With HSE06 on r2SCAN geometries, we obtain for an O atom (bonded to 1 In and 2 Ga; 3.28 Å from the defect) at an O vacancy holding one H (charge +1; as H on metal; the missing O was bonded to 1 In and 2 Ga; nearest metals Ga at 1.9 Å, In at 2.5 Å, Ga at 2.9 Å, Ga at 2.9 Å and Ga at 3.3 Å) in a-In–Ga–Zn–O with cation ratio In:Ga:Zn = 1:4:1 (remark: such values missed their lab check; a learned potential made the glass) a C_Q(¹⁷O) of 5.38 MHz. With LAK on r2SCAN geometries, we obtain for an O atom (neighbours Ga at 1.86 Å (which has 3 O), Zn at 1.88 Å (4 O), In at 2.23 Å (6 O), Zn at 2.31 Å (5 O); 2.87 Å from the defect) at interstitial H (charge -1; as H on metal; nearest metals Ga at 1.6 Å, Zn at 2.4 Å, Ga at 3.3 Å, Zn at 3.4 Å and Zn at 3.5 Å) in amorphous InGaZnO4 of low density (4.75 g/cm³) (remark: such values missed their lab check; a learned potential made the glass; usually not the lowest form at this charge) a C_Q(¹⁷O) of 3.52 MHz and an asymmetry parameter of the nuclear quadrupole interaction of 0.33.